compound, symmetry, case, method, remark, result
aqueous cleavage of the Ge-Ge bond of GeH2(GeH3)-GeH3 (a cluster model of germanium) by HF with acetic acid, -, "reactants plus 3 explicit H2O, preformed etchant complex conc. 1 M, direct non-adduct route", ωB97M-V/C-PCM//B3LYP-D4, this method missed its lab check, "Gibbs energy of the reactant complex relative to the separated reactants (25 °C) 40.0 kJ/mol; Gibbs energy of the transition state relative to the separated reactants (Ge-F forms, Ge-Ge breaks and 2 H transfers, 25 °C) 171.3 kJ/mol; Gibbs energy of the product complex relative to the separated reactants (25 °C) 47.8 kJ/mol"
amorphous InGaZnO4 quenched at 270 K/ps, -, "O atom (bonded to 1 In, 1 Ga and 1 Zn; 2.79 Å from the defect) at an O vacancy holding one H (charge -1; as H on metal; the missing O was bonded to 2 In and 1 Ga; nearest metals Zn at 1.5 Å, In at 1.9 Å, Zn at 2.1 Å, Zn at 2.6 Å and Ga at 3.0 Å)", HSE06 on r²SCAN geometries, "such values missed their lab check; a learned potential made the glass; metals trap two of the electrons, and in HSE06 such forms are almost never as stable as charge +1; includes a lasting rearrangement of the glass", quadrupole coupling C_Q of ¹⁷O 6.37 MHz
bare (0001) surface of α-Al2O3, -, "C atom (bonded to 2 H, O and C; one of 4 alike) of intact adsorbed Si(OEt)4, 0.73 nm⁻² coverage", PBEsol ΔSCF on r²SCAN+rVV10 geometries, not checked against measurements, "core-level C 1s binding-energy shift (relative to C bonded to 2 H, O and C in gaseous Si(OEt)4) 0.07 eV"
the gas-phase ion-pair formation e⁻ + WO2Me2 → WO2Me⁻ + CH3⁺ + e⁻, -, -, CCSD(T)//ωB97X-D3(BJ), not checked against measurements; some of this molecule's thresholds have a large triples correction, thermochemical threshold energy at 0 K 11.31 eV
amorphous gallium zinc oxide with an atomic Ga:Zn ratio of 1:1, -, "Zn atom (neighbours O at 1.87, 1.90 and 1.91 Å; nearest metal Ga at 3.03 Å; 2.11 Å from the defect) at an O vacancy (charge +1; the missing O was bonded to 1 Ga and 3 Zn; nearest metals Ga at 1.8 Å, Zn at 2.1 Å, Zn at 2.7 Å, Ga at 2.8 Å and Zn at 3.1 Å)", LAK on r²SCAN geometries, not checked against measurements; a learned potential made the glass; the isotropic part lacks core polarization; this form is never the stable one in HSE06, isotropic ⁶⁷Zn hyperfine coupling -6.8 MHz; principal ⁶⁷Zn hyperfine value (smallest in size) -1.4 MHz; principal ⁶⁷Zn hyperfine value (middle in size) -8.8 MHz; principal ⁶⁷Zn hyperfine value (largest in size) -10.1 MHz
gaseous Ga(CH2tBu)Cl2⁻, -, "doublet, anion of: dichloro(neopentyl)gallium", ωB97X-D3(BJ), -, zero-point energy 4.118 eV
Mo3Si, Pm-3n, "F bound to the Mo vacancy, F coordinated by 3 Mo and 3 Si, vacancy formation energy included, F referenced to F2 gas and removed Mo to elemental Mo", r²SCAN+rVV10 on rescaled r²SCAN geometries, not checked against measurements, solution energy (without zero-point energy) 0.87 eV; solution energy (with zero-point energy from r2SCAN) 0.89 eV
bare Rh(111), -, "O atom (bonded to 2 O, and to Rh of the surface) of intact adsorbed O3, coverage 1.01 per nm²", r²SCAN ΔSCF on r²SCAN+rVV10 geometries, "not checked against measurements; at best metastable, as a reacted form is lower", "core-level O 1s binding-energy shift (relative to O bonded to 2 O in gaseous O3, after adding the adsorbate-free surface's work function) -9.20 eV; initial-state part of the O 1s shift (relative to O bonded to 2 O in gaseous O3, after adding the adsorbate-free surface's work function) -3.74 eV; final-state (screening) part of the O 1s shift (relative to O bonded to 2 O in gaseous O3, after adding the adsorbate-free surface's work function) -5.46 eV"
"hydroxylated monoclinic HfO2(-111) bearing 2.3 μ1-OH, 2.3 bridging OH and 2.3 H2O per nm²", -, "etch step *Hf + *OH + HF(g) + NH3(g) → *Hf-F + H2O(g) + NH3(g) (HF turning OH into H2O, with NH3 as the proton's relay), lateral cell area of 1.31 nm²", r²SCAN+rVV10, not checked against measurements; a higher saddle may lie on the way; the product is barely a minimum; the saddle covers only a later part of the step; the saddle covers only part of the step, reverse barrier (from the adsorbed products) 0.01 eV
amorphous In-Ga oxide (In:Ga = 1:1), -, "Ga atom (bonded to 4 O; 3.45 Å from the defect) at interstitial H (charge +1; as a hydroxyl; nearest metals In at 2.6 Å, In at 2.7 Å, Ga at 2.8 Å, In at 2.8 Å and Ga at 2.9 Å)", r2SCAN meta-GGA, "not checked against measurements; a learned potential made the glass; without the cell's charged background, about 0.2 eV higher per unit of positive charge; with the core hole its sign may differ", initial-state Ga 1s binding-energy shift (relative to its element's mean in the defect-free film) 0.54 eV; initial-state Ga 1s binding-energy shift (relative to the same atom without the defect) 0.09 eV
alpha-quartz SiO2, P3221, "Sn on Si's site next to interstitial F, charge -1, atom: F with 1 Sn at 1.99 Å and 2 O at 2.47 to 2.57 Å, part of the defect", r2SCAN meta-GGA, -, Bader charge of F (ground state) -0.78 e
the reaction MoO2Br2* → MoOBr2* + O* on Mo(110) precovered with 5.3 H per nm², -, 1.12 nm² cell, RPBE//rev-vdW-DF2, "it may split as it lands; the barrier may be too high, as the path starts above the reactants' lowest state", activation barrier from the adsorbed reactant 0.56 eV
"initially bare Si(100), with buckled dimers (p(2×2)), then modified (added Cl: 3.4 per nm²)", -, "recoil ejection of SiCl from the surface, kick along the outward normal to the group SiCl as a whole, which has 3 Si-Si bonds to the surface and whose Si lies 1.94 Å below the highest atom, 1.18 nm² cell at 0 K", r2SCAN meta-GGA, -, mean length of its Si-Si bonds to the surface (before the kick) 2.37 Å; Si-Cl bond length within the group (before the kick) 2.06 Å; total Bader charge of the group (before the kick) -0.01 e
a free-standing (112) film of 3 cation layers cut from tetragonal (P42/nmc) Hf0.5Zr0.5O2, -, "indexed on a 3.6 × 3.6 × 5.2 Å cell, Hf and Zr in alternate planes, bare, held to its symmetry", LDA on r²SCAN+rVV10 geometries, not checked against measurements; keeps its phase only while its symmetry is held, surface energy (mean of both faces) 2.03 J/m²; energy relative to the bulk monoclinic (P21/c) phase 1634.5 meV per cation; magnitude of the difference between its faces' vacuum levels 0.00 eV
amorphous indium zinc oxide with an atomic In:Zn ratio of 1:1, -, "Zn atom (bonded to 5 O at 1.94 to 2.35 Å), pristine, quenched model 3", r2SCAN meta-GGA, such values missed their lab check; a learned potential made the glass, quadrupole coupling C_Q of ⁶⁷Zn -20.7 MHz; field-gradient asymmetry η 0.49
clean (111) facet of Cu, -, "reaction PhCOOH → C7H5O2* + H* (by C-H scission; PhCOOH = benzoic acid), lateral cell area: 0.88 nm²", RPBE//r²SCAN+rVV10, r2SCAN+rVV10 missed its lab check on barriers, activation barrier (from the adsorbed state) 1.62 eV; transition-state energy (relative to the separated reactants) 2.34 eV
bixbyite In2O3, Ia-3, "W on In's site, C2-symmetric In site, charge +3", HSE06 hybrid DFT, -, on-site force constant of W (softest direction) 37.0 eV/Å²; on-site force constant of W (intermediate direction) 42.0 eV/Å²; on-site force constant of W (stiffest direction) 49.3 eV/Å²
"fluorinated beta-Ga2O3(010), 11.6 F/nm²", -, "reaction GaCl* + F* + HCl(g) → GaCl2* + HF(g) at a top Ga atom (originally bonded to 3 F and 2 O), lateral cell area of 1.37 nm²", RPBE//r²SCAN+rVV10, "not checked against measurements; a state may be metastable; the surface is metastable, as it has a lower form", reaction energy of the ligand's uptake 0.09 eV
"3-atom Sn cluster on bare NiSi(010), in the setting Pnma, whose b is the shortest axis", -, "lowest energy found, reactions with the surface allowed", r²SCAN+rVV10, "may include a change of the surface itself; it reacts with the surface, and a lower structure may well be missing; the thin slab distorts; the surface is metastable, as it has a lower form", shortest Sn-Sn distance within the cluster 3.28 Å; shortest distance to a surface Ni atom 2.52 Å; net Bader charge on the cluster 1.16 e; net Hirshfeld spin moment on the cluster 0.0 μB; adhesion energy against the free cluster frozen in this shape (positive if bound) 9.33 eV
zincite (ZnO), -, "copper-on-zinc substitution, charge 0, spin 1/2, about Cs symmetry, nucleus: Cu with 4 O at 1.89 to 2.01 Å, part of the defect and with the most spin", r²SCAN on HSE06 geometries, "transition-metal guests' couplings missed their lab check; its structure isn't quite that of the measured centre; the orbital term is left out, and may be large", axial ⁶³Cu hyperfine coupling b (A∥ = a + 2b) 269 MHz
gas-phase reaction BCl2(NiPr2) → BCl2(NHiPr) + propene, -, -, CCSD(T)//PBE0-D3(BJ), not checked against measurements, reaction enthalpy at 298 K 56.9 kJ/mol
gaseous Os(OH)2⁻, -, "quartet, anion of: dihydroxoosmium", ωB97X-D3(BJ), -, zero-point energy 0.665 eV; lowest harmonic wavenumber 152 cm-1; highest harmonic wavenumber 3844 cm-1
wurtzite AlN with Zn on 8.33% of the cation sites and Ta on 4.17% of the cation sites, -, "stress-free, one quasi-random Al42Zn4Ta2N48 cell, uniform polarization reversal through the layered hexagonal structure", DFT-LDA, the same calculation in r2SCAN+rVV10 missed its lab check; real films switch at far lower fields, intrinsic coercive field from the path's steepest slope (forward) 23.9 MV/cm; intrinsic coercive field from the path's steepest slope (backward) 24.2 MV/cm
the reaction RuH(PF3)* → RuH* + PF3* on Ru(0001), -, -, rev-vdW-DF2, this method puts whole depositions too far uphill; a bond is so stretched that an adsorbate may be little more than its pieces; a ligand is bound by another atom than usual, reaction energy (each species adsorbed separately) 0.02 eV
elementary step CH3CH(CH3)NC(CH3)(O)NC(CH3)CH3* + * → CH3CH(CH3)NC(CH3)O* + CH3C(CH3)N* on Co(0001), -, -, RPBE//rev-vdW-DF2, not checked against measurements, reaction energy (each species adsorbed separately) -1.92 eV
"free-standing ZrO2 slab (parent phase: non-polar orthorhombic Pbcn, orientation: (010), cation layers: 6)", -, "indices defined for lattice constants 5.0, 5.6, 5.2 Å, nothing adsorbed", HSE06 on r²SCAN+rVV10 geometries, "not checked against measurements; the Pbcn crystal isn't quite a minimum; the film left that phase as it relaxed, and what it became depends on the search", "excess energy per surface area (mean of both faces, relative to the crystal) 1.269 J/m²; energy relative to the bulk monoclinic (P21/c) phase 456.3 meV per cation; magnitude of the difference between its faces' vacuum levels 0.00 eV"
the gas-phase dissociation CH2FCH=CH2⁺ → CHFCHCH2⁺ + H, -, parent molecule: 3-fluoropropene, ωB97M-V//ωB97X-D3(BJ), not checked against measurements, dissociation energy at 0 K 1.53 eV
ligand-exchange equilibrium [Mn(H2O)6]²⁺ + C2H7NO ⇌ [Mn(C2H7NO)(H2O)4]²⁺ + 2 H2O in water, -, "ligand, in any protonation state: ethanolamine", PBE0-D3(BJ)/SMD//B3LYP-D4 with no outer waters, the same calculation in ωB97M-V/SMD missed its lab check; the method's mean absolute error on like measurements is 8.8 log units, log10 of the binding constant at 25 °C 5.1
La-doped wurtzite GaN with La on 16.7% of cation sites, -, "(0001) film, -3% biaxial strain, one Ga40La8N48 SQS", DFT-LDA, not checked against measurements, static permittivity perpendicular to c (at fixed strain) 12.68; static permittivity along c (at fixed strain) 14.45
amorphous oxide with a metal composition of In:Ga:Zn = 3:1:2, -, "O atom (bonded to 2 In and 1 Zn; to 3 In without the defect; 3.84 Å from the defect) at interstitial H (charge +1; as a hydroxyl; nearest metals Zn at 2.3 Å, Zn at 2.4 Å, In at 2.6 Å, In at 2.6 Å and In at 2.8 Å)", r2SCAN meta-GGA, "not checked against measurements; a learned potential made the glass; without the cell's charged background, about 0.2 eV higher per unit of positive charge; with the core hole its sign may differ", initial-state O 1s binding-energy shift (relative to its element's mean in the defect-free film) -0.35 eV; initial-state O 1s binding-energy shift (relative to the same atom without the defect) 0.13 eV
gas-phase reaction cyclo[C(CH2CH3)(SiH3)CHCHCHCH] → cyclo[CH(CH2CH3)CHCHCHCH] + SiH2, -, -, r²SCAN-D4//PBE0-D3(BJ), the same calculation in ωB97M-V missed its lab check on main-group barriers; the saddle lies below the separated products, activation enthalpy at 298 K (one step) 254.9 kJ/mol
bare W(110), -, "reaction [C4H10O3P]* + MoOCl4 → Cl* + [C4H10O3P]MoOCl3* at a full inhibitor layer of butylphosphonic acid (bound by BuPO3H2 → PC4H10O3* + ½ H2; 5.4 per nm²), less one molecule per cell,, 1.48 nm² cell", rev-vdW-DF2//r²SCAN+rVV10, "not checked against measurements; from a constrained structure, not a true saddle; the adsorbed precursor is ionized, so this holds only at about one per cell; the reference layer relaxed to a lower form", activation barrier (from the adsorbed state) 1.27 eV